Simulation summary

When Co$_2$AgCuAl$_6$ in P3m1 (at p = 3 GPa) is calculated with r2SCAN, the volumetric strain is -2.224 %.
When Mg$_2$CdY$_3$Cu$_3$ in Amm2 is calculated with PET-OMAD-S (machine-learned potential), the volume is 20.4 Å^3/atom.
When IrPtCuAl$_3$ in Cmmm is calculated with PET-OMat-S (machine-learned potential), the polycrystalline shear modulus in the Voigt-Reuss-Hill approximation is 38.77 GPa, the polycrystalline Young's modulus (Hill) is 108.0 GPa, the ν$_{VRH}$ is 0.392, the polycrystalline longitudinal sound velocity is 4.559 km/s, the aggregate shear-wave velocity V$_S$ is 1.920 km/s and the elastic-constant Debye temperature T$_D$ is 268.2 K.
We ran r2SCAN on ReCo3 in P63/mmc (remark: doubtful) and found that its E$_{form}$ is 0.14 eV atom⁻¹.
When Zr$_3$TiSb$_4$ in P3m1 is calculated with PBEsol+DMFT, the largest long-lived d-shell local moment in the paramagnetic state is 0.242 Bohr magnetons, the largest instantaneous d-electron local moment is 1.687 Bohr magnetons and the ratio of the quasiparticle effective mass to the band mass is 1.119.
We ran DD-r2SCANH on C$_7$H$_{11}$NO$_4$ in P2$_1$ (at p = 4 GPa) and found that its calculated band gap is 7.98 eV.
When CmPt$_2$ in Fd$\bar{3}$m (+1% [111] uniaxial strain, lateral dimensions fixed) is calculated with HSE06, the magnetic moment is 2.37 μ_B/atom.
When Ir$_3$B$_2$ in Imma (uniaxial strain ∥ [001]: -1%) is calculated with r2SCAN, the density of states N(E) averaged over approximately E$_F$ ± 0.2 eV is 0.337 states/eV per atom, the energy difference ΔE with respect to the unstrained lattice is 1.770 meV per atom and the uniaxial stress (tension positive) is -4.623 GPa.
When CuGaO2 in Fdd2 is calculated with r2SCAN-L (remark: doubtful: the average over energy may be far from the value at the Fermi level itself, and can even change the other way), the density of states N(E) averaged over approximately E$_F$ ± 0.4 eV is 0.694 states/eV per atom.
We ran LAK on C$_2$H$_4$N$_2$O$_2$ in P2$_1$/c and found that its hole effective mass m$_h$* harmonically averaged over directions is 2.488 m_e.
We ran GFN1-xTB (tight binding) on Rh$_7$Ag in Fm$\bar{3}$m and found that its lowest q = 0 optical phonon frequency ν$_{opt}$ (minus sign if imaginary) is 106.3 1/cm.
We ran PBEsol on Zr$_2$V$_2$S$_7$Se in Cm and found that its density of states N(E) averaged over approximately E$_F$ ± 0.4 eV is 0.514 states/eV per atom, its spin polarization ratio near the Fermi energy is 39.56 % and its maximum local spin moment is 0.689 Bohr magnetons.
We ran PBEsol on Mn$_2$Ir$_3$Zn in P4/mmm (remark: not the ground state) and found that its E$_{form}$ is -0.17 eV atom⁻¹.
When Ni$_4$Ru$_3$Al in Pmmm is calculated with LDA, the density of states N(E) averaged over approximately E$_F$ ± 0.2 eV is 1.187 states/eV per atom.
When CoNi in P4/nmm is calculated with optB86b-vdW, the volume is 10.6 Å^3/atom.
When Li2SnGeO4 in Cm is calculated with HSE06 (remark: doubtful), the electron effective mass is 0.62 m_e.
We ran r2SCAN on Ti$_2$Cu$_3$ in P4/nmm (under biaxial strain of +1.2% in the (001) plane) and found that its magnetic moment is 0.08 μ_B/atom.
When Co$_8$Fe$_4$AlSi$_3$ in Pm$\bar{3}$m (under biaxial strain of -3% in the (001) plane) is calculated with PBEsol+DMFT, the largest long-lived d-shell local moment in the paramagnetic state is 2.459 Bohr magnetons and the largest instantaneous d-electron local moment is 2.686 Bohr magnetons.
We ran r2SCAN on SnSi$_4$CGe$_4$ in I$\bar{4}$m2 and found that its volume is 20.0 Å^3/atom.
When Sb$_4$S$_2$Se$_3$Te in Pm is calculated with HSE06+D3(BJ), the optical absorption threshold at 10 per micron is 1.381 eV, the reflectance R at λ = 589 nm is 58.78 %, the real part of the complex refractive index at 589 nm is 6.380, the imaginary part of the refractive index at 589 nm is 2.729 and the imaginary part of the refractive index at 193 nm is 1.664.
When W$_2$Pt$_4$Ni$_3$ in C2/m (+2.4% [100] uniaxial strain, lateral dimensions fixed) is calculated with PET-OMat-S (machine-learned potential), the energy difference ΔE with respect to the unstrained lattice is 8.722 meV per atom and the uniaxial stress (tension positive) is 7.997 GPa.
When Zr$_2$Te in Cmcm (under biaxial strain of +3% in the (010) plane) is calculated with HSEsol+SOC, the density of states N(E) averaged over approximately E$_F$ ± 0.2 eV is 0.450 states/eV per atom.
We ran MACE-MPA-0 (machine-learned potential) on Ge5S7 in C2/m and found that its volume is 22.1 Å^3/atom.
When CO$_2$ in P4$_2$/mnm (at p = 8 GPa) is calculated with rev-vdW-DF2, the optical absorption threshold at 10 per micron is 7.230 eV, the reflectance R at λ = 589 nm is 7.773 %, the real part of the complex refractive index at 589 nm is 1.773, the imaginary part of the refractive index at 589 nm is 0.000, the real part of the complex refractive index at 193 nm is 2.243 and the imaginary part of the refractive index at 193 nm is 0.000. Experimentally, CO2 (solid, Pa-3) at ambient pressure has a refractive index of 1.41 (at 589 nm).